Within vdW-DF-cx, barium hexafluorotitanate (No. 225) is found to have a V/N of 22.1 Å3/atom.
In experiments on unstrained SiO2 (amorphous, vitreous silica), the static permittivity is 3.8 (293 K). coesite (silicon dioxide) (No. 15) ((010) in-plane biaxial strain of +1%, no out-of-plane cell relaxation) was studied in DFT-r2SCAN, where its ε<sub>s</sub> equals 5.0.
TiW<sub>3</sub> (No. 71) was studied in DFT-PBEsol, where its resistivity ρ at 300 K equals 9.8 uOhm cm.
Within HISS, ZrRuAuZn (No. 47) is found to have a V/N of 16.1 Å3/atom.
Within DFT-r2SCAN, InGa<sub>5</sub>Sb<sub>6</sub> (No. 146) (ε<sub>biax</sub> = +2% in the (0001) plane) is found to have a V/N of 30.8 Å3/atom.
Sc3Ir2In (P4/mmm) was studied in DFT-HSE06, where its compression modulus equals 120 GPa.
Within MACE-MPA-0+D3(BJ) (machine-learned potential), CaBiAlO<sub>4</sub> (No. 12) is found to have a formation energy of -2.48 eV per atom.
GaAl3PBi3 (Cm) was studied in DFT-PBEsol, where its V/N equals 28.6 Å3/atom.
RaMgPH (No. 156) (ε<sub>biax</sub> = -0.5% in the (0001) plane) was studied in rVV10+SOC, where its min. optical phonon freq. at Γ (imag. as negative) equals 117.7 1/cm.
K<sub>2</sub>Li<sub>2</sub>HfSe<sub>4</sub> (No. 12) was studied in PET-OMat-S (machine-learned potential) (remark: without LO-TO splitting), where its highest-frequency Γ mode without LO–TO splitting equals 413 1/cm.
BaSrSn<sub>2</sub>S<sub>4</sub> (No. 10) was studied in PET-OMat-S (machine-learned potential), where its formation energy equals -1.22 eV per atom.
PtRh<sub>2</sub>Zn (No. 65) was studied in DFT-HSE06, where its min. optical phonon freq. at Γ (imag. as negative) equals 79.11 1/cm.
AuBiOSe (No. 67) was studied in DFT-PBEsol, where its min. optical phonon freq. at Γ (imag. as negative) equals 19.02 1/cm.
Zn<sub>2</sub>Cd<sub>2</sub>SeS<sub>2</sub>Te (No. 8) was studied in DFT-HSE06, where its frequency of the highest optical mode at Γ in the computed cell equals 278.8 1/cm and its mixing energy relative to Zn<sub>4</sub>SeS<sub>2</sub>Te and Cd<sub>4</sub>SeS<sub>2</sub>Te in the Cm structure equals 3.115 meV atom⁻¹.
CdSiN<sub>2</sub> (No. 122) (under 2 GPa pressure) was studied in DFT-r2SCAN, where its cell parameter a equals 4.799 Å, its cell parameter along the c axis equals 8.127 Å, its theoretical density equals 5.981 g cm⁻³, its average distance from each atom to its closest neighbor equals 1.876 Å, its shortest N–X distance (X in the first shell) equals 1.742 Å and its longest N–neighbour distance in the first coordination sphere equals 1.742 Å.
In the lab, unstrained BeS (F-43m) shows a band gap of 5.5 eV. beryllium sulphide (No. 216) (fixed BeSe cell) was studied in DFT-HSE06, where its calculated VBM–CBM gap equals 4.41 eV.